r²SCAN+rVV10 gives wurtzite Al₀.₇₅Sc₀.₂₅N with substitutional Ca (4.17% of cations) and substitutional O (4.17% of anions) (cell and ions relaxed to zero stress, single Al₃₄Sc₁₂Ca₂N₄₆O₂ SQS cell) an average Born effective charge of Al perpendicular to the c axis of 2.61 e, a mean Z*33 of Al (3 ∥ c) of 2.71 e, an average Born effective charge of Sc perpendicular to the c axis of 2.97 e, a mean Z*33 of Sc (3 ∥ c) of 3.29 e, an average Born effective charge of Ca perpendicular to the c axis of 2.30 e and a mean Z*33 of Ca (3 ∥ c) of 2.33 e. r²SCAN+rVV10 gives B-doped wurtzite AlN with B on 4.17% of cation sites ((0001) layer biaxially strained by -2%, one Al₄₆B₂N₄₈ quasirandom cell, no configurational averaging) an average Born effective charge of Al perpendicular to the c axis of 2.52 e, a mean Z*33 of Al (3 ∥ c) of 2.67 e, an average Born effective charge of B perpendicular to the c axis of 2.34 e, a mean Z*33 of B (3 ∥ c) of 2.38 e, an average Born effective charge of N perpendicular to the c axis of -2.52 e and a mean Z*33 of N (3 ∥ c) of -2.66 e. r²SCAN+rVV10 gives HfO₂ in the polar orthorhombic Pca2_1 structure with Al replacing 6.25% of the cations and O vacancies on 1.56% (compensating) and 1.56% (uncompensated) of the O sites (cell and ions relaxed to zero stress, single Hf₃₀Al₂O₆₂ SQS cell) an average transverse effective charge Z*T of Al of 3.36 e, an average transverse effective charge Z*T of Hf of 5.10 e and an average transverse effective charge Z*T of O of -2.58 e. r²SCAN+rVV10 predicts that monoclinic (P21/c) HfO₂ with Al on 6.25% and Y on 6.25% of cation sites and compensating vacancies on 3.12% of O sites (cell and ions relaxed to zero stress, single Hf₂₈Al₂Y₂O₆₂ SQS cell) has an average transverse effective charge Z*T of Al of 3.29 e, an average transverse effective charge Z*T of Hf of 5.05 e, an average transverse effective charge Z*T of Y of 3.89 e and an average transverse effective charge Z*T of O of -2.51 e. r²SCAN+rVV10 gives t-phase (P42/nmc) Hf₀.₅Zr₀.₅O₂ with Al dopants on 6.25% of cation sites and both compensating (1.56%) and uncompensated (1.56%) vacancies on the O sublattice (cell and ions relaxed to zero stress, single Hf₁₅Zr₁₅Al₂O₆₂ SQS cell) (remark: the cell is held, and may deform if free) an average transverse effective charge Z*T of Al of 3.14 e, an average transverse effective charge Z*T of Hf of 5.27 e, an average transverse effective charge Z*T of Zr of 5.20 e and an average transverse effective charge Z*T of O of -2.63 e. r²SCAN+rVV10 predicts that polar orthorhombic (Pca21) HfO2 with Al on 12.5% of the cation sites and F on 6.25% of the anion sites (stress-free, one quasi-random Hf28Al4O60F4 cell) (remark: a more distorted form of the stress-free polar phase is lower) has an average transverse effective charge Z*T of Al of 3.35 e, an average transverse effective charge Z*T of Hf of 5.10 e, an average transverse effective charge Z*T of O of -2.50 e and an average transverse effective charge Z*T of F of -1.49 e. r²SCAN+rVV10 gives AlN (wurtzite), B content 16.7% of all cation sites, adjacent basal planes filled in turn by B (fully relaxed Al₄₀B₈N₄₈ supercell) an average Born effective charge of Al perpendicular to the c axis of 2.56 e, a mean Z*33 of Al (3 ∥ c) of 2.77 e, an average Born effective charge of B perpendicular to the c axis of 2.17 e, a mean Z*33 of B (3 ∥ c) of 2.22 e, an average Born effective charge of N perpendicular to the c axis of -2.49 e and a mean Z*33 of N (3 ∥ c) of -2.68 e. r²SCAN+rVV10 predicts that the polar Pca2₁ phase of HfO₂ with 6.25 cat.% Al and compensating vacancies on 1.56% of O sites ((001) layer biaxially strained by +2%, one Hf₃₀Al₂O₆₃ quasirandom cell, no configurational averaging) has an average transverse effective charge Z*T of Al of 3.32 e, an average transverse effective charge Z*T of Hf of 5.15 e and an average transverse effective charge Z*T of O of -2.56 e. r²SCAN+rVV10 predicts that wurtzite AlN with Sc on 50% of the cation sites ((0001) film at -1% biaxial strain, one quasi-random Al24Sc24N48 cell) has an average Born effective charge of Al perpendicular to the c axis of 2.69 e, a mean Z*33 of Al (3 ∥ c) of 2.83 e, an average Born effective charge of Sc perpendicular to the c axis of 3.04 e, a mean Z*33 of Sc (3 ∥ c) of 3.27 e, an average Born effective charge of N perpendicular to the c axis of -2.86 e and a mean Z*33 of N (3 ∥ c) of -3.05 e. r²SCAN+rVV10 gives wurtzite AlN with La on 25% of the cation sites, with the dopants filling whole columns along c (stress-free, Al36La12N48 cell) an average Born effective charge of Al perpendicular to the c axis of 2.66 e, a mean Z*33 of Al (3 ∥ c) of 2.57 e, an average Born effective charge of La perpendicular to the c axis of 3.91 e, a mean Z*33 of La (3 ∥ c) of 3.91 e, an average Born effective charge of N perpendicular to the c axis of -2.97 e and a mean Z*33 of N (3 ∥ c) of -2.91 e. r²SCAN+rVV10 predicts that La-doped wurtzite AlN with La on 33.3% of cation sites ((0001) layer biaxially strained by -1%, one Al₃₂La₁₆N₄₈ quasirandom cell, no configurational averaging) has an average Born effective charge of Al perpendicular to the c axis of 2.64 e, a mean Z*33 of Al (3 ∥ c) of 2.76 e, an average Born effective charge of La perpendicular to the c axis of 3.87 e, a mean Z*33 of La (3 ∥ c) of 3.94 e, an average Born effective charge of N perpendicular to the c axis of -3.05 e and a mean Z*33 of N (3 ∥ c) of -3.15 e. r²SCAN+rVV10 predicts that wurtzite AlN co-doped with Li (8.33% of cation sites) and Hf (16.7% of cation sites) (cell and ions relaxed to zero stress, single Al₃₆Hf₈Li₄N₄₈ SQS cell) has an average Born effective charge of Al perpendicular to the c axis of 2.61 e, a mean Z*33 of Al (3 ∥ c) of 2.75 e, an average Born effective charge of Hf perpendicular to the c axis of 3.60 e, a mean Z*33 of Hf (3 ∥ c) of 4.05 e, an average Born effective charge of Li perpendicular to the c axis of 0.91 e and a mean Z*33 of Li (3 ∥ c) of 1.04 e. r²SCAN+rVV10 predicts that t-Hf₀.₅Zr₀.₅O₂:Al (P42/nmc) with 6.25% Al on the cation sublattice and 1.56% charge-compensating V_O on the O sublattice (in-plane lattice fixed to the polar phase's (111) plane at -3% biaxial strain, most stable orientation of this phase, one Hf₁₅Zr₁₅Al₂O₆₃ special quasirandom structure) (remark: the tetragonal cell is distorted, and is tetragonal only on average) has an average transverse effective charge Z*T of Al of 3.31 e, an average transverse effective charge Z*T of Hf of 5.12 e, an average transverse effective charge Z*T of Zr of 5.21 e and an average transverse effective charge Z*T of O of -2.56 e.